| crystal | space group | case | functional | remark | E_surf [J/m²] |
|---|---|---|---|---|---|
| VRu3Ge2 | P4/mmm | (101) surface, 11.3 Å film | DFT-HSE06 | doubtful: it includes the strain energy of another functional's geometry | 2.47 |
| ZnRh2Ge (110) | #225 | 4.2-Å-thick slab | DFT-HSE06 | doubtful: it includes the strain energy of another functional's geometry | 1.48 |
| CdSbP (100) | #5 | 6.6-Å-thick slab | DFT-r2SCAN | - | 0.64 |
| wurtzite-stannite copper cadmium germanium selenide (110) | - | 10.4-Å-thick slab | HISS | doubtful: it includes the strain energy of another functional's geometry | 0.24 |
| SrMoO4 (strontium molybdate) | #14 | (001) surface plane, 3.5-Å-thick slab | DFT-HSE06 | - | 0.32 |
| HfIrGe | Pnma | (100) surface, 9.7 Å film | r2SCAN+D3(BJ)+SOC | doubtful: it includes the strain energy of another functional's geometry | 2.35 |
| Al2Ni3PdHf2 (11-20) | #156 | 8.2-Å-thick slab | DFT-r2SCAN | - | 2.15 |
| Ga3BN3P (11-20) | #156 | 4.8-Å-thick slab | r2SCAN+rVV10 | doubtful: it includes the strain energy of another functional's geometry | 1.81 |